Calculated properties

[DFT-HSE06] Ag3Br3F (Cmcm): calculated bandgap = 0.00 eV
[DFT-r2SCAN] intermetallic Ba3Zn4Ga4 (#71): resistivity × MFP, worst axis = 28.0 ×10⁻¹⁶ Ω m²